First-principles data

Compound & Case & Functional & Remark & Result \\
\hline
gallium nitride (GaN) & B_Ga–Ca_Ga center, charge -1, Cs symmetry, local vibrational mode: the 2nd highest of 8 found about its light atoms & r2SCAN & the structure may be metastable in r2SCAN & kinetic energy distribution (KED) fraction for the B atom in the defect 0.65; mode kinetic energy fraction on N at 1.56 Å from the defect B atom (higher value of 2 such neighbors) 0.11; fraction of the mode's kinetic energy on an N atom 1.56 Å from the defect's B (smaller fraction of 2 such atoms) 0.11; normalized kinetic energy distribution (KED) weight in the mode for a neighboring N atom 1.46 Å away from the defect's B 0.06; polar angle θ of the displacement relative to c (defect B) 90 ° \\
4H-SiC & Mg_Si–V_C center, 4H polytype, charge -1, Cs symmetry, local vibrational mode: the 2nd highest of 3, mostly of atoms other than the defect's Mg, in a phonon gap & r2SCAN & - & fractional contribution to the mode kinetic energy from a C neighbour 2.12 Å away from the Mg of the defect 0.36; higher of the kinetic energy distribution (KED) fractions for the 2 carbon atoms 2.09 Å from the defect's magnesium 0.08; fractional contribution of a nearby carbon atom to the kinetic energy of the mode (greater of 2 such contributions) 0.07; fraction of the mode's kinetic energy on a nearby C atom (smaller contribution of 2 such atoms) 0.07; lower of the kinetic energy distribution (KED) fractions for the 2 carbon atoms 2.09 Å from the defect's magnesium 0.05 \\